Simulation summary

| compound | functional | d(Si-N) to the leaving ligand in the reactant [Å] | cumulative Wiberg-Mayer bond order of the leaving ligand to the remaining fragment | relaxed force constant of the bond that breaks [N/m] | total Bader charge of the departing ligand in the reactant complex [e] | electronic dissociation energy to unrelaxed fragments [kJ/mol] |
|---|---|---|---|---|---|---|
| gas-phase reaction SiH3(NsBu2) → SiH3 + NsBu2 | PBE0-D3(BJ) | 1.716 | 0.90 | 427 | -0.77 | 386 |